Within r2SCAN, Ni2CaSi (P6_3/mmc, No. 194) is found to have a root-mean-square Fermi velocity of 5.91 10⁵ m/s, a plasma frequency along a of 6.34 eV, a plasma frequency along b of 6.34 eV and a plasma frequency along c of 2.42 eV.